{"compound": "Zn3PtY3Si2", "system": "slab cut parallel to the (10-10) plane, ~12 Å thick, indexed on the ordered crystal's axes, outermost Y replaced by La", "method": "DFT (PBEsol)", "mean distance to the nearest neighbour [Å]": 2.682, "height between the outermost atoms [Å]": 10.98, "distance from a replaced site to the nearest atom of the rest of the film [Å]": 2.888}
{"compound": "tetragonal WAg2Se4", "space_group": "I-42m, no. 121", "system": "two-dimensional structure, 2-layer stack", "method": "r2SCAN+rVV10", "mean distance to the nearest neighbour [Å]": 2.437, "height between the outermost atoms [Å]": 8.205, "mean spacing of the layers [Å]": 5.220}
{"compound": "monoclinic Zr4N5(001) surface", "space_group": "C2/m, no. 12", "system": "film 6.8 angstroms in thickness", "method": "DFT (r2SCAN)", "mean distance to the nearest neighbour [Å]": 2.103, "distance between the film's outermost nuclei [Å]": 5.005, "shortest distance between two atoms [Å]": 2.049}
{"compound": "tetragonal Ga2AgLa2(100) surface", "space_group": "P4/mbm, no. 127", "system": "film 14.2 angstroms in thickness", "method": "DFT (r2SCAN)", "mean distance to the nearest neighbour [Å]": 2.925, "distance between the film's outermost nuclei [Å]": 13.14, "shortest distance between two atoms [Å]": 2.728}
{"compound": "rhombohedral Pb2O3 (dilead trioxide)", "space_group": "R-3, no. 148", "system": "(11-20) surface plane, film 8.6 angstroms in thickness", "method": "DFT (PBEsol)", "mean distance to the nearest neighbour [Å]": 2.176, "distance between the film's outermost nuclei [Å]": 7.526, "shortest distance between two atoms [Å]": 2.114}
{"compound": "InSiS3", "space_group": "P-31m", "system": "sheet, 3 layers", "method": "HSE06+D3", "mean distance to the nearest neighbour [Å]": 2.235, "height between the outermost atoms [Å]": 16.83, "mean spacing of the layers [Å]": 6.742}
{"compound": "HfTa4Nb5", "space_group": "P4/mmm", "system": "(101) surface, 12.9 Å film", "method": "DFT (r2SCAN)", "mean distance to the nearest neighbour [Å]": 2.766, "distance between the film's outermost nuclei [Å]": 11.84, "shortest distance between two atoms [Å]": 2.632}
{"compound": "tetragonal ZnAs2 (zinc diarsenide)", "space_group": "P43212, no. 96", "system": "(001) surface plane, film 9.7 angstroms in thickness", "method": "hybrid DFT (HSE06)", "mean distance to the nearest neighbour [Å]": 2.419, "distance between the film's outermost nuclei [Å]": 7.959, "shortest distance between two atoms [Å]": 2.399}
{"compound": "orthorhombic GaZn2NO2(100) surface", "space_group": "Cmc21, no. 36", "system": "film 14.4 angstroms in thickness", "method": "hybrid DFT (HSE06)", "mean distance to the nearest neighbour [Å]": 1.915, "distance between the film's outermost nuclei [Å]": 12.66, "shortest distance between two atoms [Å]": 1.876}
{"compound": "monoclinic Ru3Ca2O8(110) surface", "space_group": "C2/m, no. 12", "system": "film 14.9 angstroms in thickness", "method": "DFT (r2SCAN)", "mean distance to the nearest neighbour [Å]": 2.001, "distance between the film's outermost nuclei [Å]": 14.14, "shortest distance between two atoms [Å]": 1.760}
{"compound": "ScMnPt2", "space_group": "I4/mmm", "system": "(100) surface, 4.1 Å film", "method": "DFT (r2SCAN)", "mean distance to the nearest neighbour [Å]": 2.747, "distance between the film's outermost nuclei [Å]": 2.303, "shortest distance between two atoms [Å]": 2.738}
{"compound": "orthorhombic MoW6Ta5(001) surface", "space_group": "Immm, no. 71", "system": "film 20.3 angstroms in thickness", "method": "DFT (r2SCAN)", "mean distance to the nearest neighbour [Å]": 2.750, "distance between the film's outermost nuclei [Å]": 18.15, "shortest distance between two atoms [Å]": 2.687}
{"compound": "TiAgZnIn", "space_group": "P4mm", "system": "(110) surface, 8.4 Å film", "method": "DFT (r2SCAN)", "mean distance to the nearest neighbour [Å]": 2.744, "distance between the film's outermost nuclei [Å]": 6.815, "shortest distance between two atoms [Å]": 2.665}
{"compound": "triclinic iridium ditelluride(001) surface", "space_group": "P-1, no. 2", "system": "film 8.5 angstroms in thickness", "method": "DFT (r2SCAN)", "mean distance to the nearest neighbour [Å]": 2.598, "distance between the film's outermost nuclei [Å]": 6.263, "shortest distance between two atoms [Å]": 2.540}
{"compound": "tetragonal Al4FeMn(101) surface", "space_group": "P4/mmm, no. 123", "system": "film 8.5 angstroms in thickness", "method": "DFT (PBEsol)", "remark": "doubtful", "mean distance to the nearest neighbour [Å]": 2.493, "distance between the film's outermost nuclei [Å]": 7.596, "shortest distance between two atoms [Å]": 2.434}
{"compound": "tetragonal RuCeAsO(100) surface", "space_group": "P4/nmm, no. 129", "system": "film 12.2 angstroms in thickness", "method": "DFT (PBEsol)", "mean distance to the nearest neighbour [Å]": 2.325, "distance between the film's outermost nuclei [Å]": 10.35, "shortest distance between two atoms [Å]": 2.207}
{"compound": "orthorhombic ordered Mg0.4Cd0.6Se0.4Te0.6(010) surface", "space_group": "Imm2, no. 44", "system": "film 6.7 angstroms in thickness", "method": "hybrid DFT (HSE06)", "mean distance to the nearest neighbour [Å]": 2.665, "distance between the film's outermost nuclei [Å]": 5.037, "shortest distance between two atoms [Å]": 2.542}
{"compound": "orthorhombic Rh3MnSc2(010) surface", "space_group": "Cmmm, no. 65", "system": "film 6.6 angstroms in thickness", "method": "DFT (PBEsol)", "mean distance to the nearest neighbour [Å]": 2.613, "distance between the film's outermost nuclei [Å]": 4.424, "shortest distance between two atoms [Å]": 2.520}
{"compound": "Fe7Ta6 mu phase(10-11) surface", "system": "film 8.2 angstroms in thickness", "method": "DFT (r2SCAN)", "mean distance to the nearest neighbour [Å]": 2.564, "distance between the film's outermost nuclei [Å]": 7.742, "shortest distance between two atoms [Å]": 2.373}
{"compound": "orthorhombic Ni3Co4Ru(110) surface", "space_group": "Pmm2, no. 25", "system": "film 6.1 angstroms in thickness", "method": "DFT (PBEsol)", "mean distance to the nearest neighbour [Å]": 2.426, "distance between the film's outermost nuclei [Å]": 4.066, "shortest distance between two atoms [Å]": 2.403}
{"compound": "Sn5SSe4", "space_group": "C2/m", "system": "(100) surface, 18.1 Å film", "method": "DFT (r2SCAN)", "mean distance to the nearest neighbour [Å]": 2.810, "distance between the film's outermost nuclei [Å]": 17.15, "shortest distance between two atoms [Å]": 2.620}
{"compound": "CoSe2 (cobalt diselenide)", "system": "slab cut parallel to the (100) plane, about 9 Å thick, with tellurium in place of the outermost selenium", "method": "DFT (PBEsol)", "mean distance to the nearest neighbour [Å]": 2.306, "height between the outermost atoms [Å]": 7.891, "distance from a replaced site to the nearest atom of the rest of the film [Å]": 2.452}
{"compound": "V2MnPd8", "space_group": "C2/m", "system": "(001) surface, 11.7 Å film", "method": "DFT (r2SCAN)", "mean distance to the nearest neighbour [Å]": 2.639, "distance between the film's outermost nuclei [Å]": 11.19, "shortest distance between two atoms [Å]": 2.534}
{"compound": "Sc3PdGa2", "system": "(101) film, about 9 Å thick ({310} on the underlying cubic axes), with Al for the outermost Ga", "method": "DFT (PBEsol)", "mean distance to the nearest neighbour [Å]": 2.781, "height between the outermost atoms [Å]": 8.338, "distance from a replaced site to the nearest atom of the rest of the film [Å]": 2.869}
{"compound": "tetragonal MnScGe(001) surface", "space_group": "I4/mmm, no. 139", "system": "film 20.1 angstroms in thickness", "method": "DFT (PBEsol)", "mean distance to the nearest neighbour [Å]": 2.567, "distance between the film's outermost nuclei [Å]": 17.50, "shortest distance between two atoms [Å]": 2.486}
{"compound": "NbMoN", "space_group": "P4/nmm", "system": "(110) surface, 8.7 Å film", "method": "DFT (r2SCAN)", "mean distance to the nearest neighbour [Å]": 2.122, "distance between the film's outermost nuclei [Å]": 6.856, "shortest distance between two atoms [Å]": 2.076}
{"compound": "trigonal Al6Cu2AgNi(11-20) surface", "space_group": "P3m1, no. 156", "system": "film 6.2 angstroms in thickness", "method": "DFT (r2SCAN)", "mean distance to the nearest neighbour [Å]": 2.455, "distance between the film's outermost nuclei [Å]": 4.378, "shortest distance between two atoms [Å]": 2.357}
{"compound": "trigonal Ni3Pd4Co(11-20) surface", "space_group": "P3m1, no. 156", "system": "film 3.9 angstroms in thickness", "method": "DFT (PBEsol)", "mean distance to the nearest neighbour [Å]": 2.421, "distance between the film's outermost nuclei [Å]": 2.732, "shortest distance between two atoms [Å]": 2.162}
{"compound": "NiAs-type barium monoxide(11-20) surface", "space_group": "P63/mmc, no. 194", "system": "film 11.2 angstroms in thickness", "method": "hybrid DFT (HSE06)", "mean distance to the nearest neighbour [Å]": 2.566, "distance between the film's outermost nuclei [Å]": 9.601, "shortest distance between two atoms [Å]": 2.512}
{"compound": "tetragonal NiCo2W(100) surface", "space_group": "I4/mmm, no. 139", "system": "film 5.4 angstroms in thickness", "method": "DFT (r2SCAN)", "mean distance to the nearest neighbour [Å]": 2.436, "distance between the film's outermost nuclei [Å]": 3.556, "shortest distance between two atoms [Å]": 2.397}
{"compound": "trigonal BaCuO2 (barium cuprate)", "space_group": "P3121, no. 152", "system": "(10-10) surface plane, film 11.4 angstroms in thickness", "method": "DFT (r2SCAN)", "mean distance to the nearest neighbour [Å]": 2.025, "distance between the film's outermost nuclei [Å]": 10.97, "shortest distance between two atoms [Å]": 1.778}
{"compound": "trigonal ZnCd5Te6(10-10) surface", "space_group": "P31m, no. 157", "system": "film 13.6 angstroms in thickness", "method": "hybrid DFT (HSE06)", "mean distance to the nearest neighbour [Å]": 2.744, "distance between the film's outermost nuclei [Å]": 11.99, "shortest distance between two atoms [Å]": 2.632}